Simulation summary

initially bare α-quartz SiO2(0001), closed by siloxane bridges, after replacing 1.4 O per nm² by S, 1.44 nm^2 surface supercell; r2SCAN+rVV10; valence band maximum of the slab's upper half relative to vacuum -7.49 eV; local LUMO energy in the slab's upper half (vacuum level as zero) -1.45 eV
Ni(CH2CHCH2)Cp adsorbed on Si-terminated NiSi2(111) precovered with 15.6 Si per nm², cell cross-section 1.15 nm^2; rev-vdW-DF2; q$_{ads}$ (Bader) -0.61 e; Δφ on adsorption -0.50 eV; highest harmonic wavenumber of the adsorbate 3157 cm-1
bare (1$\bar{1}$02) surface of α-Al$_2$O$_3$, etch step Cl2(g) → Cl (on 1 Al) + Cl (on 1 O) (Cl2 breaking its Cl-Cl bond), supercell cross-section 1.22 nm²; RPBE//r2SCAN+rVV10 (remark: not checked against measurements); E$_{ads}$ of the reactant (negative if bound) -0.18 eV; ΔE (separated reactants → product) 0.22 eV
clean C54-TiSi$_2$(001), C atom (bonded to N and 3 C; C-N 1.49 Å, C-C 1.53 to 1.54 Å) of intact adsorbed W(NtBu)2(NMe2)2, adsorbate coverage of 0.64 per nm²; r2SCAN ΔSCF on r2SCAN+rVV10 geometries (remark: not checked against measurements; the thin slab distorts; the surface is metastable, as it has a lower form; partly dissociated, with a bond stretched by over 18%; a bond of the surface opens); core-level C 1s binding-energy shift (relative to C bonded to N and 3 C in gaseous W(NtBu)2(NMe2)2, after adding the adsorbate-free surface's work function) -1.63 eV; initial-state part of the C 1s shift (relative to C bonded to N and 3 C in gaseous W(NtBu)2(NMe2)2, after adding the adsorbate-free surface's work function) 0.14 eV; final-state (screening) part of the C 1s shift (relative to C bonded to N and 3 C in gaseous W(NtBu)2(NMe2)2, after adding the adsorbate-free surface's work function) -1.77 eV